{"compound": "Ti2Co3Ir3", "space_group": "R-3m", "method": "SOGGA", "cell volume per atom [Å^3/atom]": 12.7}
{"compound": "Yb2Sb4O8BrCl", "space_group": "I4/mmm", "method": "DFT (PBEsol)", "cell volume per atom [Å^3/atom]": 15.2}
{"compound": "orthorhombic Li₂TlAsSe₂S₂", "space_group": "No. 42", "method": "DFT (PBEsol)", "cell volume per atom [Å^3/atom]": 22.8}
{"compound": "tetragonal Hf₄Fe", "space_group": "No. 87", "method": "PET-OMat-S (machine-learned potential)", "cell volume per atom [Å^3/atom]": 19.6}
{"compound": "hexagonal UPtGa", "space_group": "No. 189", "method": "SOGGA", "cell volume per atom [Å^3/atom]": 18.4}
{"compound": "monoclinic Ca₂Mg₂Ag₃Au₅In₄", "space_group": "No. 8", "method": "PET-OMat-S (machine-learned potential)", "cell volume per atom [Å^3/atom]": 20.9}
{"compound": "hexagonal Mg₃RhCu₂In₃", "space_group": "No. 189", "method": "DFT (PBEsol)", "cell volume per atom [Å^3/atom]": 17.7}
{"compound": "Y3Mg2Ga", "space_group": "C2/m", "method": "HSE06 hybrid DFT", "cell volume per atom [Å^3/atom]": 25.6}